{"compound": "ZrTa14W", "space_group": "Cmmm", "method": "r2SCAN meta-GGA", "abs. cross section per particle volume (small sphere in water, 400–700 nm) [μm²/μm³]": 19, "abs. cross section per particle volume (small sphere in water, 700–1350 nm) [μm²/μm³]": 3.8}
{"compound": "Zr2Pt", "space_group": "Pnma", "method": "r2SCAN meta-GGA", "⟨V_Bader⟩(Zr) [Å³]": 15.7, "⟨V_Bader⟩(Pt) [Å³]": 31.2}
{"compound": "monoclinic Na2AgPaCl8", "space_group": "P2/m, No. 10", "method": "r2SCAN+rVV10", "distance between the nearest silver and chlorine atoms [Å]": 2.42, "distance between the nearest protactinium and chlorine atoms [Å]": 2.55, "distance between the nearest sodium and chlorine atoms [Å]": 2.65}
{"compound": "tetragonal CaLa2ThN4", "space_group": "I4/mmm, No. 139", "method": "r2SCAN shifted to the HSE06 gap", "refractive index perpendicular to the c axis at 589 nm": 3.12, "refractive index along the c axis at 589 nm": 3.06}
{"compound": "hexagonal Sc6PdBi2", "space_group": "P-62m, No. 189", "method": "r2SCAN meta-GGA", "magnetic moment at the Pd site [Bohr magnetons]": 0.12, "magnetic moment at the Bi site [Bohr magnetons]": -0.04}
{"compound": "orthorhombic PrNiGa2", "space_group": "Cmmm, No. 65", "method": "r2SCAN meta-GGA", "orbital-resolved DOS at E_F for Pr 5d (eV⁻¹ per Pr atom)": 0.80, "orbital-resolved DOS at E_F for Ni 3d (eV⁻¹ per Ni atom)": 0.53, "orbital-resolved DOS at E_F for Ga 4s (eV⁻¹ per Ga atom)": 0.020, "orbital-resolved DOS at E_F for Ga 4p (eV⁻¹ per Ga atom)": 0.44}
{"compound": "Fe2Pd6Al", "space_group": "Fmmm", "method": "r2SCAN meta-GGA", "magnetic moment at the Fe site [Bohr magnetons]": 3.43}
{"compound": "rhombohedral CmTlPo2", "space_group": "R-3m, No. 166", "method": "r2SCAN+rVV10", "energy offset ΔE to the next same-spin valence band [eV]": 0.61}